Computed values

amorphous LaAlO3, reaction Al-O + H2 → Al-H + H-O of one molecule with one Al-O bond, at one 1.81 Å bond picked as typical, with the attacked Al bonded to 5 O, and the leaving O to 2 Al and 1 La at angles of 114° and 125° to the bond, in the product; r2SCAN+rVV10 (remark: a learned potential made the glass; other bonds change too; the attacked bond doesn't fully break); distance of the departing oxygen atom from the attacked aluminum atom 1.91 angstrom; distance from the molecule-derived attacking H to the attacked Al site 1.80 angstrom; attacking hydrogen–transferred hydrogen separation 2.50 angstrom; O(leaving)–H(transferred) distance 1.06 angstrom